First-principles data

Within GLLB-SC, BeCdHgSe3 (space group P3m1) (+1% biaxial strain in the (0001) plane, other dimensions held) is found to have a calculated energy band gap of 1.01 eV.